Simulation summary

crystal  symmetry  system  functional  γ_surf [J m-2]
monoclinic Cu16Mg7PdS8Se24Si8(010) surface  Cm, no. 8  -  r2SCAN  0.58
CeTh3C4  P4/mmm  (111) surface  r2SCAN+rVV10  1.22
monoclinic Hg2SSe3Zn2(10-2) surface  C2, no. 5  -  r2SCAN  0.31
hexagonal CHfNTa(10-11) surface  P63mc, no. 186  -  r2SCAN  2.61
ErPt3  Pm-3m  (110) surface  r2SCAN  2.00
orthorhombic O4SiSn(112) surface  Cmcm, no. 63  -  PBEsol  0.94
trigonal Ba5Cl10O8Si4(01-19) surface  P-3m1, no. 164  -  r2SCAN  0.44
Ag20Ge10OS20  P-1  (100) surface  r2SCAN  0.31